DFT results

[HSE06] 4H-SiC in #186, F-vacancy pair (F_C–V_C), 4H polytype, charge 0, spin 1/2, on the quasi-cubic site of C and the quasi-cubic site of C, about C1 symmetry, nucleus: C with 4 Si at 1.86 to 1.89 Å, 4.57 Å from the atom with the most spin: principal ¹³C hyperfine value (smallest in size) = 23.8 MHz, principal ¹³C hyperfine value (middle in size) = 23.9 MHz, principal ¹³C hyperfine value (largest in size) = 26.3 MHz, core-polarization part of the isotropic ¹³C hyperfine coupling = -0.05 MHz